Calculated properties

We ran r²SCAN on Zn4PtHf5 (P4/mmm) and found that its formation energy is -0.39 eV atom⁻¹. We ran r2SCAN+U on CsSrNp2O7 (C2/m) and found that its formation energy is -3.02 eV atom⁻¹. We ran r²SCAN on Y3Pt2AuZn3 (P-62m) and found that its formation energy is -0.94 eV atom⁻¹. We ran r2SCAN+rVV10 on WCuCsS4 (P21/m) and found that its formation energy is -0.86 eV atom⁻¹. When NiZnMg2O4 (P2/m) is calculated with r2SCAN+U, the formation energy is -2.23 eV atom⁻¹. When Ti3C2As (P63/mmc) is calculated with r²SCAN, the formation energy is -1.01 eV atom⁻¹. We ran r2SCAN+rVV10 on C9H12N6O5 (P-1) and found that its formation energy is -0.37 eV atom⁻¹. We ran r2SCAN+rVV10 on MnBi3K3Se8 (R-3m) and found that its formation energy is -0.81 eV atom⁻¹. When K3PmHo2Se6 (C2/m) is calculated with r2SCAN+rVV10, the formation energy is -2.05 eV atom⁻¹. We ran r²SCAN on Co2YBP (I4mm) and found that its formation energy is -0.76 eV atom⁻¹. When InZn3K4F12 (Im-3m) is calculated with r²SCAN, the formation energy is -2.73 eV atom⁻¹. We ran r²SCAN on AlAgAu2 (Imm2) and found that its formation energy is -0.20 eV atom⁻¹. We ran r2SCAN+U on Ca2TaVO6 (P-1) and found that its formation energy is -3.22 eV atom⁻¹. When MoNb4Ta4 (I4/mmm) is calculated with r²SCAN, the formation energy is -0.05 eV atom⁻¹. We ran r²SCAN on AlZn2Ti9 (P4/mmm) and found that its formation energy is -0.17 eV atom⁻¹. When Nd2LaK3Te6 (C2/m) is calculated with r2SCAN+rVV10, the formation energy is -1.70 eV atom⁻¹.